First-principles data

According to r2SCAN meta-GGA, a Bi substitutional on Nb (Bi_Nb) in NbN (#187) has a Bi Bader charge of 0.89 e, a Bi site moment, m(Bi) of 0 μB, an Ω_rel of 8.6 Å3, a shortest Bi-N interatomic distance of 2.42 Å and a shortest Bi-Nb interatomic distance of 2.92 Å.